Simulation summary

Q: What does HSE06-D3(BJ)//r2SCAN+rVV10 give for the etch step (*O)3SiF + HF(g) + NH3(g) → (*O)2SiF2 + *OH + NH3(g) (HF breaking the Si-O back bond, with NH3 as the proton's relay) on amorphous SiO2 slab with an areal density of 4.1 OH per nm² (bonded neighbors of one Si in the initial state: F (1.59 Å), O (1.60 Å), O (1.63 Å), O (1.63 Å), lateral cell area 1.45 nm²) (remark: r2SCAN+rVV10 missed its lab check on barriers; one patch of a glass that a learned potential made; one site of one small amorphous model; the reference surface relaxed to a lower form; the surface is metastable, as it has a lower form)?
A: The ΔE‡ relative to the adsorbed state is 0.65 eV, the energy of the TS referenced to the separated reactants is -0.98 eV and the reverse barrier from the adsorbed products is 0.69 eV.